Compound	Space group	Method	Remark	Alloy formation enthalpy from the I4/mmm parent compounds CaHf₂Ir₂ and CaZr₂Ir₂ [meV atom⁻¹]
orthorhombic ordered CaHf₁.₅Zr₀.₅Ir₂	C222	HSE06 hybrid DFT	doubtful: it includes the strain energy of another functional's geometry	0.554